First-principles data

## additional La atom dissolved in a-SiC:H (42% H), charge state +3, averaged over the lowest-energy site in each cell
r2SCAN results
remark: this method missed its lab check; the glass is a bond-switching model
nearest-neighbor distance of La: 2.17 Å

## an extra La atom in organosilicate glass (SiCOH) with two methyl groups to three Si, charge +2, mean over cells' lowest sites
r2SCAN results
remark: this method missed its lab check; the glass is a bond-switching model
nearest-neighbor distance of La: 2.52 Å